Simulation summary

BaRuP2O7 (P21/c) was studied in r2SCAN+rVV10, where its V/N equals 13.3 A^3/atom.
Within r2SCAN, against HSE06's band edges, N-site F (F_N) in ordered Ga0.5Al0.5N (P3m1) is found to have a donor level below the CBM of 1.44 eV and a F defect level depth (deepest level) of 1.44 eV.